BaFePuO6 in P-31c, No. 163 by r2SCAN+U -> electron mass m* in the basal (ab) plane 15 m₀, electron mass parallel to the c-axis 48 m₀
Tb4Si3S12 in P21/c by DFT (r2SCAN) -> electron effective mass along the b axis 1.9 m₀, effective mass of electrons at an angle of 4° to the normal of the (100) plane 3.1 m₀, effective electron mass at 4° to the c direction 4.4 m₀
In2SeS in P3m1, No. 156 by r2SCAN+rVV10 -> electron mass m* in the basal (ab) plane 0.21 m₀, electron mass parallel to the c-axis 0.24 m₀
Li8CrS6 in P63cm, No. 185 by DFT (r2SCAN) -> electron mass m* in the basal (ab) plane 9.0 m₀, electron mass parallel to the c-axis 14 m₀
KLi3Pa2Se6 in C2/m, No. 12 by r2SCAN+rVV10 -> electron mass parallel to the c-axis 8.6 m₀, electron effective mass along the b axis 11 m₀
CsRbMgSn in Amm2, No. 38 by DFT (r2SCAN) -> effective mass of electrons along the crystallographic a axis 0.21 m₀, electron effective mass along the b axis 0.32 m₀, electron mass parallel to the c-axis 0.40 m₀
HfF4 in I41/amd, No. 141 by DFT (r2SCAN) -> electron mass m* in the basal (ab) plane 9.3 m₀, electron mass parallel to the c-axis 12 m₀
C2H5ClZn in Pbca, No. 61 by r2SCAN+rVV10 -> electron mass parallel to the c-axis 0.91 m₀, effective mass of electrons along the crystallographic a axis 0.98 m₀, electron effective mass along the b axis 1.0 m₀
LiCdAsS4 in I-4, No. 82 by r2SCAN+rVV10 -> electron mass m* in the basal (ab) plane 1.5 m₀, electron mass parallel to the c-axis 1.0 m₀
CuS2O5 in C2/c, No. 15 by r2SCAN+rVV10 -> conduction-band effective mass at 6° from the normal to the (001) plane 7.1 m₀, electron mass 6° off the a-axis 16 m₀, electron effective mass along the b axis 19 m₀
K3Tl4InBr8 in R-3m by r2SCAN+rVV10 -> electron mass m* in the basal (ab) plane 0.51 m₀, electron mass parallel to the c-axis 0.53 m₀
MgS2O7 in P-1, No. 2 by DFT (r2SCAN) -> electron effective mass m* along a direction tilted 20° from the reciprocal axis b* 0.51 m₀, effective electron mass at 8° to the c direction 0.71 m₀, electron mass 23° off the a-axis 0.74 m₀
CsZn2InCl8 in R-3, No. 148 by r2SCAN+rVV10 -> electron mass m* in the basal (ab) plane 0.66 m₀, electron mass parallel to the c-axis 1.2 m₀
RbCdPuBr6 in P-31c, No. 163 by r2SCAN+rVV10 -> electron mass m* in the basal (ab) plane 35 m₀
La2OSe2 in Ibam by DFT (r2SCAN) -> electron mass parallel to the c-axis 0.36 m₀, electron effective mass along the b axis 0.38 m₀, effective mass of electrons along the crystallographic a axis 0.83 m₀
Rb3TlTe4 in Immm, No. 71 by r2SCAN+rVV10 -> electron effective mass along the b axis 0.13 m₀, effective mass of electrons along the crystallographic a axis 2.1 m₀, electron mass parallel to the c-axis 27 m₀